Simulation summary

We ran PET-OMat-S (machine-learned potential) on CoNi2Fe2 in No. 160 and found that its K_0 is 164 GPa.

We ran PBE+U on AgMn2TlO4 in P63/mmc and found that its mean atomic volume is 14.1 Å³ per atom.

When Zr5Al2C3 in No. 166 is calculated with GGA-PBEsol, the ρ_calc is 5.598 g/cc, the average nearest-neighbor distance is 2.425 angstrom, the lattice parameter along the a axis is 3.303 angstrom, the unit-cell parameter c is 51.45 angstrom and the mean first-shell distance at the Zr site is 2.297 angstrom.

We ran PW91 on TiMoN2 in No. 187 and found that its theoretical bandgap energy is 0.00 eV.

We ran rigid-ion Morse (force field) on CaSrTi2O6 in No. 99 (remark: doubtful) and found that its mean atomic volume is 11.7 Å³ per atom.

We ran LDA on L10 FeNi (uniaxially strained by -2% along [110]) and found that its near-Fermi-level density of states (DOS, window half-width ≈ 0.2 eV) is 0.804 states/eV per atom, its Fermi-surface average of v_F is 3.625 10⁵ m/s, its spin polarization ratio near the Fermi energy is -4.37 %, its largest local magnetic moment (spin contribution) is 2.290 μB, its E_strain is 2.084 meV per atom and its σ (uniaxial, tension positive) is -3.067 GPa. Experiment gives unstrained Fe0.5Ni0.5 (alloy, Fm-3m) an ordered moment of 2.54 μB (single crystal, for Fe, 300 K, disordered, neutron scattering).

When InB3P4 in No. 215 is calculated with GFN1-xTB (tight binding), the single-crystal elastic constant C11 is 174.1 GPa, the single-crystal elastic constant C12 is 85.66 GPa and the single-crystal elastic constant C44 is -15.64 GPa.

We ran GGA-PBEsol on half-Heusler LiZnAs in F-43m and found that its Poisson's ratio (Voigt–Reuss–Hill average) is 0.207, its polycrystalline P-wave velocity is 4.978 km s⁻¹, its shear sound speed (polycrystalline) is 3.027 km s⁻¹ and its θ_D from elastic constants is 387.4 K.

When Ir9Ni3C5 in P-62m is calculated with GGA-PBE, the lattice parameter along the a axis is 9.009 angstrom and the unit-cell parameter c is 2.802 angstrom.

We ran SevenNet-l3i5 (machine-learned potential) on Ni6GaSi in P4/mmm (-1% uniaxial strain along [110]) and found that its mean atomic volume is 11.0 Å³ per atom.

When D022 TiAl3 in I4/mmm is calculated with LDA, the near-Fermi-level density of states (DOS, window half-width ≈ 0.2 eV) is 0.413 states/eV per atom and the Fermi-surface average of v_F is 4.764 10⁵ m/s.

When KCdF3 in No. 123 (fixed KCoF3 cell) is calculated with GGA-PBEsol, the theoretical bandgap energy is 2.75 eV.